First-principles data

| Compound | Symmetry | System | Theory | Remark | Result |
|---|---|---|---|---|---|
| L12 Al3Sc | - | after r2SCAN structural relaxation | DFT-HSE06 | - | Sharvin conductance per unit area through the (001) plane 0.577 ×10¹⁵ S/m²; Sharvin conductance per unit area through the (110) plane 0.565 ×10¹⁵ S/m²; Sharvin conductance per unit area through the (111) plane 0.540 ×10¹⁵ S/m² |
| Lu4PdGa12 | Im-3m | r2SCAN structure | r2SCAN with spin–orbit coupling | - | Sharvin conductance per unit area through the (001) plane 0.243 ×10¹⁵ S/m²; Sharvin conductance per unit area through the (110) plane 0.243 ×10¹⁵ S/m²; Sharvin conductance per unit area through the (111) plane 0.249 ×10¹⁵ S/m² |
| orthorhombic V2B3 | Cmcm, No. 63 | - | r2SCAN with spin–orbit coupling | not checked against measurements | Sharvin conductance per unit area through the (111) plane 0.766 ×10¹⁵ S/m²; ballistic conductance per area, mean over all planes 0.741 ×10¹⁵ S/m² |
| Chevrel phase LiMo6Se8 | - | after r2SCAN structural relaxation | r2SCAN with spin–orbit coupling | - | Sharvin conductance per unit area through the (0001) plane 0.165 ×10¹⁵ S/m²; Sharvin conductance per unit area through the (10-10) plane 0.171 ×10¹⁵ S/m²; Sharvin conductance per unit area through the (11-20) plane 0.164 ×10¹⁵ S/m²; Sharvin conductance per unit area through the (10-11) plane 0.161 ×10¹⁵ S/m² |
| cubic Sr2Rh | Fm-3m, No. 225 | after r2SCAN structural relaxation | r2SCAN with spin–orbit coupling | the lattice has imaginary phonons at 295 K in one or more functionals | Sharvin conductance per unit area through the (001) plane 0.413 ×10¹⁵ S/m²; Sharvin conductance per unit area through the (110) plane 0.449 ×10¹⁵ S/m²; Sharvin conductance per unit area through the (111) plane 0.470 ×10¹⁵ S/m² |
| Zintl phase NaTl | - | after r2SCAN structural relaxation | DFT-PBEsol | the lattice has imaginary phonons at 295 K in one or more functionals | Sharvin conductance per unit area through the (001) plane 0.334 ×10¹⁵ S/m²; Sharvin conductance per unit area through the (110) plane 0.329 ×10¹⁵ S/m²; Sharvin conductance per unit area through the (111) plane 0.331 ×10¹⁵ S/m² |
| orthorhombic RbAu3Ga2 | Pnma, No. 62 | r²SCAN geometry, b < c < a setting | DFT-HSE06 | - | Sharvin conductance per unit area through the (111) plane 0.273 ×10¹⁵ S/m² |
| C40 NbSi2 | P6222 | r2SCAN structure | r2SCAN with spin–orbit coupling | - | Sharvin conductance per unit area through the (0001) plane 0.348 ×10¹⁵ S/m²; Sharvin conductance per unit area through the (10-10) plane 0.353 ×10¹⁵ S/m²; Sharvin conductance per unit area through the (11-20) plane 0.364 ×10¹⁵ S/m²; Sharvin conductance per unit area through the (10-11) plane 0.379 ×10¹⁵ S/m² |